| Crystal | Space group | System | experiment | Method | Result |
|---|---|---|---|---|---|
| Li2S | Pnma | - | Li2S (Fm-3m): density = 1.66 g/cm³, cohesive energy = 3.59 eV per atom (heats of formation) | PBE | density 1.76 g/cm³; energy above competing phases 56 meV/atom; cohesive energy 3.39 eV/atom |
| K3U4O12 | P4mm | - | - | r2SCAN+U | density 6.71 g/cm³ |
| KPd3Te3 | P31m | - | - | r2SCAN+rVV10 | density 6.46 g/cm³; cohesive energy 3.58 eV/atom; states at Fermi level 0.37 per eV per atom |
| CuMn2(HAsO4)2(OH)2 | P21/c, no. 14 | - | - | r2SCAN | density 3.91 g/cm³; energy above competing phases 52 meV/atom; cohesive energy 4.18 eV/atom |
| half-Heusler ZrIrAs | F-43m | - | - | PBE | density 10.21 g/cm³; energy above competing phases -13 meV/atom; cohesive energy 6.42 eV/atom |
| magnesium dimolybdate | R-3, no. 148 | - | - | r2SCAN+U | density 2.86 g/cm³; energy above competing phases 16 meV/atom |
| matteuccite (NaHSO4·H2O) | - | - | density = 2.1 g/cm³ (monoclinic) | r2SCAN | density 2.15 g/cm³; energy above competing phases -1 meV/atom; cohesive energy 3.97 eV/atom |
| vanadium(II) oxide | P63/mmc, no. 194 | - | VO (Fm-3m): density = 5.758 g/cm³; VO (cubic, Fm-3m): cohesive energy = 6.1555 eV per atom (0 K) | r2SCAN | density 5.74 g/cm³; cohesive energy 5.97 eV/atom |
| Ra2HfWO6 | I4/mmm, no. 139 | - | - | r2SCAN+U | density 10.36 g/cm³; energy above competing phases 65 meV/atom |
| RhZr2Se6 | P-31m, no. 162 | - | - | r2SCAN | density 5.56 g/cm³; energy above competing phases 101 meV/atom; cohesive energy 4.68 eV/atom; states at Fermi level 0.44 per eV per atom |
| Cs2Sr3Ge2Si6 | R-3m | - | - | r2SCAN | density 2.87 g/cm³; energy above competing phases 77 meV/atom; cohesive energy 3.58 eV/atom |
| Lu4O4SeS | C2/c, no. 15 | - | - | PBE | density 9.01 g/cm³; cohesive energy 6.54 eV/atom |
| trisodium antimonide | Cmcm, no. 63 | - | Na3Sb (hexagonal, P63/mmc): density = 2.67 g/cm³ (calculated from crystal structure) | PBE | density 2.61 g/cm³; energy above competing phases 97 meV/atom; cohesive energy 1.83 eV/atom; states at Fermi level 0.00 per eV per atom |
| Bi2MgO6 | P42/mnm | - | - | r2SCAN+rVV10 | density 7.88 g/cm³; energy above competing phases 13 meV/atom; cohesive energy 4.12 eV/atom |
| nickel tantalate | P42/mnm, no. 136 | - | - | r2SCAN | density 8.45 g/cm³; energy above competing phases -31 meV/atom; cohesive energy 6.87 eV/atom |
| copper chromium disulfide | R-3m, no. 166 | - | - | r2SCAN | density 4.04 g/cm³; energy above competing phases 46 meV/atom; cohesive energy 4.06 eV/atom |
| Lu4Al2O | I4/mmm | - | - | r2SCAN | density 8.28 g/cm³; energy above competing phases 119 meV/atom; cohesive energy 4.98 eV/atom; states at Fermi level 0.25 per eV per atom |
| thorium orthogermanate | I41/a, no. 88 | - | density = 7.98 g/cm³ (scheelite (α), directly measured density) | PBEsol | density 8.09 g/cm³ |
| GdAu3 | Pmmn, no. 59 | - | - | r2SCAN | density 15.31 g/cm³; energy above competing phases -36 meV/atom; cohesive energy 4.29 eV/atom; states at Fermi level 0.32 per eV per atom |
| Ir3Hg2Zn | P4/mmm, no. 123 | - | - | r2SCAN | density 18.21 g/cm³; energy above competing phases 446 meV/atom; cohesive energy 3.59 eV/atom; states at Fermi level 0.72 per eV per atom |
| Ta2VCo3 | P63/mmc, no. 194 | - | - | r2SCAN | density 12.61 g/cm³; cohesive energy 5.98 eV/atom; states at Fermi level 0.865 per eV per atom |
| Ta3Ni3BeB2 | P-62m | - | - | r2SCAN | density 12.39 g/cm³; cohesive energy 6.55 eV/atom; states at Fermi level 0.555 per eV per atom |
| NbNBr | Pmmn | - | - | r2SCAN+rVV10 | density 5.36 g/cm³; energy above competing phases 26 meV/atom; cohesive energy 5.53 eV/atom; states at Fermi level 0.24 per eV per atom |
| Zr6Ta3Mo2C9 | I4mm, no. 107 | spin-paired calculation | - | r2SCAN | density 9.02 g/cm³; cohesive energy 7.68 eV/atom; states at Fermi level 0.20 per eV per atom |